DFT results

hexagonal MoC (P-6m2, No. 187), In impurity, chemical potentials bounded by the elemental phases or spontaneous vacancy formation, competing compounds not considered by RPBE on r2SCAN geometries (remark: the same calculation in r2SCAN missed its lab check; this route is in doubt) → Mo-rich equilibrium activation enthalpy of diffusion via V_Mo, with its most stable site as the zero of energy 8.23 eV, activation energy for C-vacancy-mediated diffusion at equilibrium under Mo-rich conditions, referenced to the most stable site 7.04 eV, activation energy for Mo-vacancy-mediated diffusion at equilibrium under C-rich conditions, referenced to the most stable site 7.87 eV, C-rich equilibrium activation enthalpy of diffusion via V_C, with its most stable site as the zero of energy 8.15 eV